Formula & System & Functional & Remark & Net Ni growth per cycle (300 °C) [atoms/nm²] & Net Si growth per cycle (300 °C) [atoms/nm²] \\
\hline
thermal ALD of NiSi on Ni/Si-terminated NiSi(111) from Ni(dmap)2, then SiH2I2 & doses: 10 Pa for 2 s then 100 Pa for 10 s, with 5 s purges, dmap: 1-dimethylamino-2-propoxide & a mean-field microkinetic model on RPBE//rev-vdW-DF2 (worse than guessing on published processes) & this model missed its lab check; the precursor already loosens a ligand as it lands; the model has no sink for the precursor's carbon, so any that stays limits growth; some by-products' volatility is assumed; saturation is unsure, as dense layers rebuild the surface; no growth of NiSi, with solid SiO2 favoured; that may be false, as this functional puts deposition too far uphill & 0.010 & 0.010 \\